First-principles data

Calculations on Pd2AgAs [P4/mmm, No. 123] with r2SCAN meta-GGA yield a permittivity at 633 nm (ε1) of -10 and a permittivity at 633 nm (ε2) of 19.
With r2SCAN meta-GGA, we obtain for TlMnCrS3 [P21/m] a volume of 21.8 Å³ per atom.
Calculations on Sr2ZnTaO6 [C2/m] with r2SCAN meta-GGA yield a theoretical band gap with spin-orbit coupling of 0.00 eV.
With r2SCAN+rVV10, we obtain for K3Sm2TbSe6 [C2/m, No. 12] a mean electron mass of 0.52 electron masses.